Formula, Symmetry, Functional, Result
Ca3Pd2Ge3, "Cmcm, No. 63", r²SCAN, Vzz at the Pd nucleus 5.74 ×10²¹ V/m²; asymmetry parameter η of the Pd EFG tensor 0.56; Pd quadrupolar coupling constant CQ (absolute value) 91.6 MHz; highest NQR transition frequency for Pd 26.1 MHz
Tl2WF6, P21/c, r2SCAN+U, Vzz at the Tl nucleus -5.95 ×10²¹ V/m²; asymmetry parameter η of the Tl EFG tensor 0.54; Vzz at the W nucleus -21.6 ×10²¹ V/m²; asymmetry parameter η of the W EFG tensor 0.10
TlAuSnS3, "P2_1/m, No. 11", r2SCAN+rVV10, Vzz at the Tl nucleus -9.94 ×10²¹ V/m²; asymmetry parameter η of the Tl EFG tensor 0.55; Vzz at the Sn nucleus -7.40 ×10²¹ V/m²; asymmetry parameter η of the Sn EFG tensor 0.49
Ce2H2TeSe, "P-3m1, No. 164", r²SCAN, Vzz at the Se nucleus 2.58 ×10²¹ V/m²; asymmetry parameter η of the Se EFG tensor 0.00
Yb2RuB6, "Pbam, No. 55", r²SCAN, Vzz at the Ru nucleus -3.48 ×10²¹ V/m²; asymmetry parameter η of the Ru EFG tensor 0.23; Ru quadrupolar coupling constant CQ (absolute value) 38.7 MHz; highest NQR transition frequency for Ru 11.5 MHz
La2Zn3Si, Fmmm, r²SCAN, Vzz at the Si nucleus -0.72 ×10²¹ V/m²; asymmetry parameter η of the Si EFG tensor 0.29
C13H11Cl3O2S4Zn, "P-1, No. 2", r2SCAN+rVV10, Vzz at the Zn nucleus -6.77 ×10²¹ V/m²; asymmetry parameter η of the Zn EFG tensor 0.41; Zn quadrupolar coupling constant CQ (absolute value) 20.0 MHz; highest NQR transition frequency for Zn 5.81 MHz
RbCaInTe3, "Cmcm, No. 63", r2SCAN+rVV10, Vzz at the Rb nucleus 0.89 ×10²¹ V/m²; asymmetry parameter η of the Rb EFG tensor 0.58; Rb quadrupolar coupling constant CQ (absolute value) 2.89 MHz; highest NQR transition frequency for Rb 1.52 MHz; Vzz at the Ca nucleus 1.55 ×10²¹ V/m²; asymmetry parameter η of the Ca EFG tensor 0.13
BaFeP, "P4/nmm, No. 129", r2SCAN+rVV10, Vzz at the P nucleus 0.50 ×10²¹ V/m²; asymmetry parameter η of the P EFG tensor 0.76
C11H19NO5, P21, r2SCAN+rVV10, Vzz at the N nucleus -9.95 ×10²¹ V/m²; asymmetry parameter η of the N EFG tensor 0.05; N quadrupolar coupling constant CQ (absolute value) 4.92 MHz; highest NQR transition frequency for N 3.76 MHz
Pb3MnCl8, "C222, No. 21", r2SCAN+U+rVV10, Vzz at the Mn nucleus -0.53 ×10²¹ V/m²; asymmetry parameter η of the Mn EFG tensor 0.43; Mn quadrupolar coupling constant CQ (absolute value) 4.27 MHz; highest NQR transition frequency for Mn 1.24 MHz
AuAlCr4S8, "F-43m, No. 216", r²SCAN, Vzz at the Al nucleus 0.103 ×10²¹ V/m²; asymmetry parameter η of the Al EFG tensor 0.00; Al quadrupolar coupling constant CQ (absolute value) 0.366 MHz; highest NQR transition frequency for Al 0.110 MHz; Vzz at the Cr nucleus -0.55 ×10²¹ V/m²; asymmetry parameter η of the Cr EFG tensor 0.37
Y2CoRh, "P4/mmm, No. 123", r²SCAN, Vzz at the Rh nucleus 1.91 ×10²¹ V/m²; asymmetry parameter η of the Rh EFG tensor 0.00
Sc3RhAl3Ge2, "P-62m, No. 189", r²SCAN, Vzz at the Sc nucleus 1.31 ×10²¹ V/m²; asymmetry parameter η of the Sc EFG tensor 0.91; Sc quadrupolar coupling constant CQ (absolute value) 6.97 MHz; highest NQR transition frequency for Sc 1.36 MHz; Vzz at the Rh nucleus 1.58 ×10²¹ V/m²; asymmetry parameter η of the Rh EFG tensor 0.00
Sr2Hf3O8, C2/m, r²SCAN, Vzz at the Sr nucleus -4.96 ×10²¹ V/m²; asymmetry parameter η of the Sr EFG tensor 0.12; Sr quadrupolar coupling constant CQ (absolute value) 36.6 MHz; highest NQR transition frequency for Sr 6.09 MHz
Ag(IO3)2, "P2_1, No. 4", r²SCAN, Vzz at the Ag nucleus -10.2 ×10²¹ V/m²; asymmetry parameter η of the Ag EFG tensor 0.21
YCo4Zn, F-43m, r²SCAN, Vzz at the Y nucleus 0.00 ×10²¹ V/m²; Vzz at the Co nucleus -3.02 ×10²¹ V/m²; asymmetry parameter η of the Co EFG tensor 0.00; Co quadrupolar coupling constant CQ (absolute value) 30.7 MHz; highest NQR transition frequency for Co 6.58 MHz; Vzz at the Zn nucleus 0.00 ×10²¹ V/m²
ZrNiGa, "P-62m, No. 189", r²SCAN, Vzz at the Zr nucleus 3.22 ×10²¹ V/m²; asymmetry parameter η of the Zr EFG tensor 0.89; Zr quadrupolar coupling constant CQ (absolute value) 13.7 MHz; highest NQR transition frequency for Zr 3.69 MHz; Vzz at the Ga nucleus -2.76 ×10²¹ V/m²; asymmetry parameter η of the Ga EFG tensor 0.74
Sr2ZnPdO5, Cmc21, r²SCAN, Vzz at the Zn nucleus 12.8 ×10²¹ V/m²; asymmetry parameter η of the Zn EFG tensor 0.36; Zn quadrupolar coupling constant CQ (absolute value) 37.9 MHz; highest NQR transition frequency for Zn 11.1 MHz
Ti2Fe2CoIrAl2, "P-4m2, No. 115", r²SCAN, Vzz at the Ti nucleus 1.38 ×10²¹ V/m²; asymmetry parameter η of the Ti EFG tensor 0.88; Ti quadrupolar coupling constant CQ (absolute value) 8.27 MHz; highest NQR transition frequency for Ti 1.63 MHz; Vzz at the Co nucleus -0.35 ×10²¹ V/m²; asymmetry parameter η of the Co EFG tensor 0.00
La2ZnCoO6, "R-3, No. 148", r2SCAN+U, Vzz at the La nucleus 7.60 ×10²¹ V/m²; asymmetry parameter η of the La EFG tensor 0.00; La quadrupolar coupling constant CQ (absolute value) 37.8 MHz; highest NQR transition frequency for La 8.11 MHz; Vzz at the Zn nucleus 0.74 ×10²¹ V/m²; asymmetry parameter η of the Zn EFG tensor 0.00
CoNi6Pd, "P4/mmm, No. 123", r²SCAN, Vzz at the Co nucleus 3.45 ×10²¹ V/m²; asymmetry parameter η of the Co EFG tensor 0.00; Co quadrupolar coupling constant CQ (absolute value) 35.0 MHz; highest NQR transition frequency for Co 7.51 MHz; Vzz at the Pd nucleus -0.67 ×10²¹ V/m²; asymmetry parameter η of the Pd EFG tensor 0.00
Ta2NiPd6, Fmmm, r²SCAN, Vzz at the Ta nucleus 2.39 ×10²¹ V/m²; asymmetry parameter η of the Ta EFG tensor 0.06; Ta quadrupolar coupling constant CQ (absolute value) 183 MHz; highest NQR transition frequency for Ta 39.2 MHz; Vzz at the Ni nucleus -3.92 ×10²¹ V/m²; asymmetry parameter η of the Ni EFG tensor 0.33
YRu2Ga3, "Cmcm, No. 63", r²SCAN, Vzz at the Y nucleus -6.68 ×10²¹ V/m²; asymmetry parameter η of the Y EFG tensor 0.08; Vzz at the Ru nucleus -7.89 ×10²¹ V/m²; asymmetry parameter η of the Ru EFG tensor 0.85; Ru quadrupolar coupling constant CQ (absolute value) 87.8 MHz; highest NQR transition frequency for Ru 23.8 MHz